With B3LYP-D4/C-PCM, we obtain for the first transition state in the aqueous oxidation of the Ge-Si bond of GeHF2-SiH3 (a cluster model of SiGe) by peracetic acid (3 further explicit waters, etchant at 1 mol/L, multistep oxidation; at this point: Si-O forms and H transfer) a Ge–Si(leaving group) distance of 2.409 Å and a magnitude of the imaginary frequency ν‡ of 107 cm^-1.

Calculations on the transition state in the aqueous cleavage of the Ge-Si bond of GeH-Si at a corner of a ten-atom cage cut from silicon and capped with H, as on a (111) face, with Si elsewhere (a cluster model of SiGe) by HF (3 further explicit waters, etchant at 1 mol/L, direct path with no adduct; at this point: Ge-F forms, Ge-Si breaks and H transfer) with B3LYP-D4/C-PCM yield a Ge–Si(leaving group) distance of 3.534 Å, a magnitude of the imaginary frequency ν‡ of 128 cm^-1, an internuclear distance of the nascent Ge–F bond of 1.852 Å and an attack angle relative to the bond to the leaving group of 171 °.

With B3LYP-D4/C-PCM, we obtain for the second intermediate in the aqueous cleavage of the Ge-Si bond of Ge(SiH3)2(OH)-SiH3 (a cluster model of SiGe) by F⁻ (3 further explicit waters, etchant at 1 mol/L, associative path; at this point: with the bond broken and a new group on the center) a Ge–Si(leaving group) distance of 3.538 Å, a germanium–fluorine distance in the new bond of 1.858 Å and a bond angle between the newly attached and departing groups of 158 °.

Calculations on the first intermediate in the aqueous oxidation of the Ge-Si bond of Ge(GeH3)2(OH)-SiH3 (a cluster model of SiGe) by HO2⁻ (3 further explicit waters, etchant at 1 mol/L, multistep oxidation; at this point: with the bond whole) with B3LYP-D4/C-PCM yield a Ge–Si(leaving group) distance of 2.412 Å.

With B3LYP-D4/C-PCM, we obtain for the first intermediate in the aqueous oxidation of the Ge-Si bond of Ge(GeH3)(SiH3)(OH)-SiH3 (a cluster model of SiGe) by HO2⁻ (3 further explicit waters, etchant at 1 mol/L, multistep oxidation; at this point: with the bond whole) a Ge–Si(leaving group) distance of 2.412 Å.

Calculations on the first intermediate in the aqueous cleavage of the Ge-Si bond of GeF3-SiH3 (a cluster model of SiGe) by F⁻ (3 further explicit waters, etchant at 1 mol/L, associative path; at this point: adduct) with B3LYP-D4/C-PCM yield a Ge–Si(leaving group) distance of 2.393 Å.

With B3LYP-D4/C-PCM, we obtain for the fourth intermediate in the aqueous oxidation of the Ge-Si bond of Ge(SiH3)(OH)2-SiH3 (a cluster model of SiGe) by H2O2 with HF (3 further explicit waters, etchant at 1 mol/L, its parts already together, multistep oxidation; at this point: with the bond broken and nothing in its place) a Ge–Si(leaving group) distance of 4.974 Å.

With B3LYP-D4/C-PCM, we obtain for the second intermediate in the aqueous oxidation of the Ge-Si bond of Ge(OH)2F-SiH3 (a cluster model of SiGe) by HO2⁻ (3 further explicit waters, etchant at 1 mol/L, multistep oxidation; at this point: with the bond whole) a Ge–Si(leaving group) distance of 2.460 Å.

With B3LYP-D4/C-PCM, we obtain for the second intermediate in the aqueous cleavage of the Ge-Si bond of Ge(OSiH3)3-SiH3 (a cluster model of SiGe under its native oxide) by HF2⁻ (3 further explicit waters, etchant at 1 mol/L, associative path; at this point: adduct) a Ge–Si(leaving group) distance of 2.409 Å.

Calculations on the first intermediate (INT1) of the GeF₃-SiH₃ + HF₂⁻ reaction in water (Ge–Si bond cleavage, cluster model of SiGe) (3 further explicit waters, etchant at 1 mol/L, associative path; at this point: adduct) with B3LYP-D4/C-PCM yield a Ge–Si(leaving group) distance of 2.397 Å.

With B3LYP-D4/C-PCM, we obtain for the reaction intermediate for cleavage of the Ge–Si bond in GeH₂(SiH₃)-SiH₃ (SiGe cluster model) by NH₃ in aqueous solution (3 further explicit waters, etchant at 1 mol/L, direct path with no adduct; at this point: with the bond broken and a new group on the center) a Ge–Si(leaving group) distance of 4.059 Å, a germanium–nitrogen distance in the new bond of 1.967 Å and a bond angle between the newly attached and departing groups of 93 °.

Calculations on the first intermediate in the aqueous cleavage of the Ge-Si bond of Ge(SiH3)F2-SiH3 (a cluster model of SiGe) by F⁻ (3 further explicit waters, etchant at 1 mol/L, associative path; at this point: adduct) with B3LYP-D4/C-PCM yield a Ge–Si(leaving group) distance of 2.398 Å.

Calculations on the first intermediate in the aqueous cleavage of the Ge-Si bond of GeH(SiH3)F-SiH3 (a cluster model of SiGe) by F⁻ (3 further explicit waters, etchant at 1 mol/L, associative path; at this point: adduct) with B3LYP-D4/C-PCM yield a Ge–Si(leaving group) distance of 2.389 Å.

With B3LYP-D4/C-PCM, we obtain for TS1 (aqueous Ge–Si cleavage by HF₂⁻, Ge(SiH₃)(OH)₂-SiH₃ cluster model of SiGe) (3 further explicit waters, etchant at 1 mol/L, associative path; at this point: Ge-F forms) a Ge–Si(leaving group) distance of 2.405 Å, a magnitude of the imaginary frequency ν‡ of 57 cm^-1, an internuclear distance of the nascent Ge–F bond of 2.934 Å and an attack angle relative to the bond to the leaving group of 76 °.

Calculations on the third activated complex of the reaction in which an aqueous HF₂⁻ ion breaks the germanium–silicon bond of the SiGe model compound Ge(SiH₃)(OH)₂-SiH₃ (no further explicit waters, etchant at 1 mol/L, associative path; at this point: 2 H transfers) with B3LYP-D4/C-PCM yield a Ge–Si(leaving group) distance of 4.076 Å and a magnitude of the imaginary frequency ν‡ of 815 cm^-1.

With B3LYP-D4/C-PCM, we obtain for the third intermediate in the aqueous cleavage of the Ge-Si bond of GeHF2-SiH3 (a cluster model of SiGe) by F⁻ (3 further explicit waters, etchant at 1 mol/L, associative path; at this point: with the bond broken and a new group on the center) a Ge–Si(leaving group) distance of 4.402 Å, a germanium–oxygen distance in the new bond of 2.019 Å and a bond angle between the newly attached and departing groups of 45 °.